{"formula": "HfPdSi2(010) surface", "sg": "Pmc21, no. 26", "case": "20.9 Å film", "xc": "DFT-HSE06", "remark": "doubtful: it includes the strain energy of another functional's geometry", "E_surf [J m-2]": 2.56}